DFT results

DD-PBE0 on HSE06 geometries gives a pair made of the hydrogen interstitial and a carbon vacancy in 4H-carborundum (4H polytype, charge 0, spin 1/2, on the quasi-cubic site of C, about Cs symmetry, nucleus: Si with 4 C at 1.88 to 1.90 Å, 3.14 Å from the atom with the most spin) (remark: the isotropic part lacks core polarization) an isotropic hyperfine constant a(²⁹Si) of -14.1 MHz and a ²⁹Si dipolar hyperfine coupling T (A∥ = a_iso + 2T) of -1.07 MHz.
DD-PBE0 on HSE06 geometries predicts that the scandium interstitial in diamond cubic elemental silicon (Fd-3m, cubic) (charge +1, spin 1, about C3v symmetry, nucleus: Si with 4 Si at 2.34 to 2.45 Å and 1 Sc at 2.82 Å, 2.82 Å from the atom with the most spin, mean of 3 alike) (remark: the ground state is unsure; the isotropic part lacks core polarization) has an isotropic hyperfine constant a(²⁹Si) of -1.10 MHz and a ²⁹Si dipolar hyperfine coupling T (A∥ = a_iso + 2T) of -4.38 MHz.